First-principles data

hexagonal gallium phosphide (GaP) in P6̄m2, #187 by PET-OMAD-S (machine-learned potential) → Debye temperature (elastic) 274.3 K; vs experimental value: GaP (zincblende, F-43m): Debye temperature 456 K